{"formula": "low-density amorphous InGaZnO4 (mass density 4.75 g/cm³) containing an H_i defect", "case": "mean over samples", "xc": "HSE06 + transition-state theory with r²SCAN prefactors", "remark": "a learned potential made the glass; the activation energy is too high, to judge by measurements", "defect diffusivity at 100 °C in charge state +1, as log10(D in cm²/s)": -20.5, "defect diffusivity at 200 °C in charge state +1, as log10(D in cm²/s)": -16.6, "defect diffusivity at 300 °C in charge state +1, as log10(D in cm²/s)": -14.0, "defect diffusivity at 400 °C in charge state +1, as log10(D in cm²/s)": -12.1}
{"formula": "amorphous InGaO_x (In/Ga = 3/1)", "case": "In atom (bonded to 5 O at 2.09 to 2.23 Å), defect-free, quenched sample 5", "xc": "r²SCAN with semicore states", "remark": "such values missed their lab check, which had only other elements; a learned potential made the glass", "¹¹⁵In quadrupole coupling C_Q (eQV_zz/h) [MHz]": 136}
{"formula": "initially bare Si(100), with buckled dimers (p(2×2)), then modified (added H: 1.7 per nm²)", "case": "recoil ejection of SiH from the surface, kick along the outward normal to the group SiH as a whole, which has 3 Si-Si bonds to the surface and whose Si lies 1.38 Å below the highest atom, 1.18 nm² cell at 0 K, one trajectory after a recoil of 9.505 eV", "xc": "r²SCAN molecular dynamics", "force pulling the SiH fragment back toward the surface at 74.69 fs [eV/Å]": 0.46, "force pulling the SiH fragment back toward the surface at 94.27 fs [eV/Å]": 0.12, "force pulling the SiH fragment back toward the surface at 114.07 fs [eV/Å]": 0.03, "force pulling the SiH fragment back toward the surface at 131.67 fs [eV/Å]": 0.03}
{"formula": "V_O–F complex near the a-HfO2/a-Al2O3 interface", "case": "1.9 Å into the amorphous HfO2 from interface 1", "xc": "HSE06", "remark": "one site in one model; the defect moves or rebonds away from this site; a lower structure may be missing; a nearby site is lower; a lower state of another sort isn't counted; not checked against measurements", "energy to release F to an interstitial site 5.2 Å into amorphous HfO2, Fermi level at the VBM of amorphous HfO2 [eV]": 0.14, "F dissociation energy to interstitial F 5.2 Å into a-HfO2, EF at mid-gap of a-HfO2 [eV]": 0.14}
{"formula": "VN", "sg": "No. 187", "case": "molybdenum diffusion via vacancies, on V's site, paired with a vacancy of V", "xc": "r2SCAN", "net atomic charge of Mo from Bader analysis, lowest-energy state [e]": 1.56, "local magnetic moment on Mo in the most stable configuration [μ_B]": 0, "ΔV_rel (ground state) [Å3]": 0.7, "d_min(Mo-N) in the lowest-energy configuration [angstrom]": 2.06}
{"formula": "gaseous 1-methylcyclopentadiene (MeCpH)", "case": "C atom (bonded to H and 2 C; C-C 1.35 to 1.46 Å; the lower in binding energy of 2 such), isolated molecule", "xc": "CCSD(T) with a fixed core hole on r²SCAN+rVV10 geometries", "carbon 1s core-electron binding energy shift (ΔCEBE) from C bonded to 4 H in gaseous CH4 [eV]": -0.82}
{"formula": "layer of atomic F on the Si/Ti-terminated C54-TiSi2(131) surface", "case": "axes a < b < c, 5.4 F atoms/nm²", "xc": "BEEF-vdW on rescaled rev-vdW-DF2 geometries", "remark": "the same calculation in rev-vdW-DF2 missed its lab check on pure metals", "⟨E_ads⟩ per F, reference HF(g) − ½ H2(g), negative if exothermic [eV]": -1.50}
{"formula": "amorphous Ga2O3 (a-Ga2O3)", "case": "O atom (neighbours Ga at 1.85 Å (which has 4 O), Ga at 1.87 Å (4 O), Ga at 1.95 Å (5 O); 3.12 Å from the defect) at an O vacancy (charge 0; the missing O was bonded to 3 Ga; nearest metals Ga at 1.6 Å, Ga at 1.7 Å, Ga at 1.8 Å, Ga at 3.2 Å and Ga at 3.4 Å), 1 eV broadening, energy scale calibrated to ZnO's measured peak", "xc": "LAK with a full core hole on r²SCAN geometries", "remark": "such values missed their lab check; a learned potential made the glass", "O K-edge absorption threshold (taken at a cross-section of 0.25 Mb) [eV]": 532.53, "centroid energy of the O K-edge absorption spectrum between 528 and 548 eV [eV]": 539.11, "energy of the 1st of 3 peaks in the oxygen K-edge X-ray absorption spectrum [eV]": 534.5, "photon energy of O K-edge absorption peak 2 of 3 [eV]": 540.2, "oxygen K-edge NEXAFS peak position (3rd peak out of 3) [eV]": 546.3}
{"formula": "hexagonal GaN", "case": "F_{N}–In_{Ga} center, charge +1, spin 1/2, about Cs symmetry, nucleus: In with 3 N at 2.12 Å, part of the defect and with the most spin", "xc": "r²SCAN on HSE06 geometries", "remark": "this charge is never the stable one", "e²Qq/h of ¹¹⁵In [MHz]": 229, "Voronoi spin population of the atom [electrons]": 0.311}
{"formula": "aqueous ([Sn(C2O4)(OH)3(H2O)]⁻ + 2 H⁺)/([Sn(C2O4)(OH)]⁻ + 3 H2O) half-cell (n = 2)", "case": "ligand, in any protonation state: oxalate", "xc": "LC-ωPBE-D3(BJ)/SMD//B3LYP-D4 with no outer waters", "remark": "the same calculation in ωB97M-V/SMD missed its lab check; the method's mean absolute error on like measurements is 0.44 V", "standard redox potential (vs. SHE) [V]": 0.22}
{"formula": "cubic Y2O3", "sg": "No. 206", "case": "H_{i}–O_{i} center, charge 0, spin 1/2, about C1 symmetry, nucleus: Y with 7 O at 2.25 to 2.47 Å, 2.47 Å from the atom with the most spin", "xc": "DD-PBE0 on HSE06 geometries", "remark": "this charge is never the stable one; the isotropic part lacks core polarization", "⁸⁹Y Fermi contact coupling a_iso [MHz]": -1.34, "⁸⁹Y uniaxial hyperfine constant (A∥ − a_iso)/2 [MHz]": -1.53}
{"formula": "silicon nitride wet-etch step in which aqueous F⁻ with NH4⁺ breaks the Si-N bond of the model cluster Si(NHSiH3)F2-NHSiH3", "case": "3 further explicit waters, etchant at 1 mol/L, its parts already together, associative path", "xc": "r²SCAN-D4/SMD//B3LYP-D4", "remark": "this method missed its lab check", "Gibbs free energy of the third intermediate (adduct) relative to the separated reactants at 25 °C [kJ mol⁻¹]": 21.4, "G(TS4) − G(separated reactants) for Si-N cleavage at 25 °C [kJ mol⁻¹]": 31.0, "ΔG(separated reactants → product complex) at 25 °C [kJ mol⁻¹]": -38.7}
{"formula": "V_Si near the interface of SiO2 on the 4H polytype of SiC, (11-20) face", "case": "2.3 Å into the 4H-SiC from interface 1, at a site bonded to 4 C", "xc": "r2SCAN", "remark": "one site in one model; shallow levels aren't counted; the defect moves or rebonds away from this site; its rebonding leaves an atom further out short of a bond; a broken-symmetry spin state", "favored charge state with the Fermi energy at the 4H-SiC VBM [e]": 2, "stable charge state for EF at the 4H-SiC conduction band minimum [e]": -2}
{"formula": "α-cristobalite SiO2(101) with a single-silanol density of 4.9 nm⁻²", "case": "band of the torsion of OH bonded to Si (2 modes per cell) at the reacting site after the step O-H* + Hf(OMe)4 → O-Hf(OMe)3* + MeOH, 1.6 nm² cell", "xc": "r²SCAN+rVV10", "remark": "not checked against measurements; the product may have lower forms", "surface-normal component of the infrared intensity per cell [km/mol]": 13}
{"formula": "the aqueous cleavage of the Si-O bond of Si(CF3)(OH)2-OSiH3 (a cluster model of a low-k film or a silane's monolayer) by acid hydrolysis with H3O⁺", "case": "3 further explicit waters, etchant at 1 mol/L, associative path", "xc": "ωB97M-V/SMD//B3LYP-D4", "remark": "this method missed its lab check; probably too high, as the hydronium must stay beside the bond", "ΔG(separated reactants → product complex) at 25 °C [kJ mol⁻¹]": 57.6}
{"formula": "SnO2 (P42/mnm) with Se on 3.12% of the O sites (1.7×10²¹ cm⁻³)", "case": "periodic array of neutral dopants, at the undoped r2SCAN lattice, site symmetry m, no spin-orbit coupling", "xc": "TASK on r²SCAN geometries", "remark": "not checked against measurements; another form is close in energy, and other methods may prefer it", "free-carrier-to-dopant ratio n_free/N_dop (carriers in host bands)": 0.00}
{"formula": "the reaction SiH2CH3* → SiHCH3* + H* on Si/Ti-terminated Ti5Si3(0001)", "xc": "r²SCAN+rVV10//rev-vdW-DF2", "remark": "the same calculation in rev-vdW-DF2 missed its lab check; run without spin, with rev-vdW-DF2's change with spin added; the program warned about an electronic state", "ETS − EIS, with the adsorbed reactant as initial state [eV]": 0.78}
{"formula": "β-phase Si3N4 (0001) surface with areal densities of 6.0 NH2/nm² and 6.0 NH/nm²", "case": "band of the bend of CH bonded to two C (the 3rd highest in wavenumber of 9 such; 2 modes per cell) at the reacting site after the step N-H* + SiPh(OMe)3 → N-SiPh(OMe)2* + MeOH, 1.5 nm² cell", "xc": "PBEsol", "remark": "such values missed their lab check in r2SCAN+rVV10; the product may have lower forms", "intensity-weighted mean harmonic frequency [cm-1]": 1161}
{"formula": "4H-SiC", "case": "B_{C}–Cl_{C} center, 4H polytype, charge -1, spin 1/2, on the hexagonal site of C and the quasi-cubic site of C, about C1 symmetry, nucleus: Cl with 3 Si at 2.20 to 2.45 Å, part of the defect, 2.45 Å from the atom with the most spin", "xc": "DD-PBE0 on HSE06 geometries", "remark": "the isotropic part lacks core polarization", "isotropic part of the ³⁵Cl hyperfine interaction [MHz]": 41.3, "anisotropic HFCC b for ³⁵Cl (A∥ = a_iso + 2b) [MHz]": 2.48}
{"formula": "monoclinic ZrO2", "case": "Ir_{Zr}, charge +1, spin 1, about C1 symmetry, nucleus: O with 1 Ir at 1.98 Å and 3 Zr at 2.22 to 2.39 Å, 1.98 Å from the atom with the most spin", "xc": "HSE06", "remark": "the ground state is unsure", "¹⁷O A_iso [MHz]": -6.90, "electron–nuclear dipolar coupling constant T for ¹⁷O (A∥ = A_iso + 2T) [MHz]": 6.53, "eQV_zz/h at the ¹⁷O nucleus [MHz]": -4.10, "asymmetry parameter η": 0.06, "Voronoi spin population of the atom [electrons]": 0.142, "s-orbital spin population in the atom's PAW sphere [electrons]": 0.002}
{"formula": "amorphous InZnO_x (In/Zn = 1/5)", "case": "metal with a share of the trapped electrons at an O vacancy (charge 0)", "xc": "r2SCAN", "remark": "such values missed their lab check; a learned potential made the glass; some sites may ionize in a larger cell; some sites include a lasting rearrangement of the glass", "average magnitude of C_Q(⁶⁷Zn) over 29 such Zn sites [MHz]": 21.3, "min abs(C_Q) of ⁶⁷Zn over 29 sites where the atom is Zn [MHz]": 9.3, "largest absolute ⁶⁷Zn NQCC (C_Q) of 29 sites with Zn in that position [MHz]": 54.6, "1σ variation over 29 Zn sites in the unsigned ⁶⁷Zn NMR quadrupolar coupling C_Q [MHz]": 12.0, "size of the quadrupole coupling C_Q of ⁶⁷Zn, mean over the 4 sites where it's bonded to 2 O [MHz]": 42.0, "size of the quadrupole coupling C_Q of ⁶⁷Zn, mean over the 25 sites where it's bonded to 3 O [MHz]": 18.0}
{"formula": "amorphous 2:1:3 indium-gallium-zinc oxide", "case": "O atom (neighbours Zn at 1.85 Å (which has 3 O), Zn at 1.92 Å (4 O), In at 2.09 Å (5 O); 2.56 Å from the defect) at an O vacancy with one H 3.0 Å away (charge 0; as H on metal; the missing O was bonded to 2 In and 2 Zn; the metals nearest to the vacant site are In at 1.8 Å, Zn at 2.1 Å, Zn at 2.1 Å, Zn at 2.5 Å and Zn at 3.4 Å)", "xc": "r2SCAN", "remark": "not checked against measurements; a learned potential made the glass; the structure isn't a minimum in HSE06; this form is never the stable one in HSE06", "¹⁷O a_iso [MHz]": -45.1, "principal ¹⁷O HFCC (smallest in magnitude) [MHz]": -37.0, "¹⁷O hyperfine tensor eigenvalue of second-largest magnitude [MHz]": -37.3, "principal ¹⁷O HFCC (largest in magnitude) [MHz]": -60.9}
{"formula": "zircon-type HfSiO4", "case": "Fe_{Hf}, charge 0, spin 3, about C1 symmetry", "xc": "DD-PBE0 on HSE06 geometries", "remark": "the ground state is unsure", "N↑ − N↓ summed over all Fe atoms [electrons]": 4.38, "N↑ − N↓ summed over all Hf atoms [electrons]": -0.01, "N↑ − N↓ summed over all O atoms [electrons]": 1.62, "N↑ − N↓ summed over all Si atoms [electrons]": 0.01}
{"formula": "the reaction CHCHCCHCCH* → CHCHCCHCC* + H* on Ir(100)", "xc": "RPBE//rev-vdW-DF2", "remark": "not checked against measurements", "reaction energy with each species adsorbed separately [eV]": 0.23}